crystal, space group, case, theory, remark, barrier for electrons from GaAs by HSE06 at the most stable face [eV], barrier for holes from GaAs by HSE06 at the most stable face [eV], limiting barrier from GaAs by HSE06 [eV]
NdCuO2, R-3m, "(01-12) surface, against: GaAs", "band alignment (HSE06, as a correction to r2SCAN+rVV10)", 4f levels left out, 2.21, 0.11, 0.11
hexagonal Dy(OH)₃(101̄0) slab, -, against: GaAs, "band alignment (HSE06, as a correction to r2SCAN+rVV10)", 4f levels left out, 2.80, 1.29, 1.29